compound, space group, system, functional, result
MoMg₃N₄, C2/m, -, HSE06, calculated max. energy gap near EF 2.703 eV; calculated energy gap between occupied and unoccupied states 2.703 eV
Cu2B2S2TeSe, C2, -, r2SCAN, vt (polycrystal) 3.153 km/s; Debye temperature derived from elastic moduli 410.5 K
Si₃GeC₄, Amm2, -, r2SCAN, harmonic average of the effective mass of holes over crystal directions 0.779 m0; arithmetic mean of the Voigt and Reuss shear moduli 152.4 GPa; VRH-averaged elastic modulus E 365.7 GPa; ΔH_mix relative to SiC (P42/mnm) and GeC (P42/mnm) 10.94 meV atom⁻¹; Poisson's ratio νH in the Hill approximation 0.200; Vickers hardness predicted by an empirical model 23.01 GPa
Ga₃Fr₂, Fmmm, "In_{Ga} defect (5-fold site), 1 out of 18", r2SCAN, substitution energy E_sub 0.02 eV
AuPtCa₂N, P4/mmm, "P_{N} defect, 1 out of 8", r2SCAN, "lattice parameter a 5.044 Å; c-axis length 3.920 Å; ⟨dNN⟩ (dopant site, 2-fold coordination) 2.175 Å; atomic volume change ΔΩ/Ω0 3.814 %"
SnAuPd₃(001) slab, C2/c, film thickness 6.9 Å, vdW-DF-cx, E_vac − EF 4.84 eV
Sn₃Ru₂Ti₃, P6̄2m, -, PBEsol, formation energy from the elements -0.44 eV atom⁻¹
Zn₂Sr₃Ba, P4mm, -, PBEsol, lowest zone-center optical phonon frequency (negative if imaginary) 32.57 1/cm